Formula; Space group; Case; Theory; Average electron effective mass [m0]
ZrGeSi₂O₈; #12; under biaxial strain of +1.6% in the (001) plane; PBE; 0.92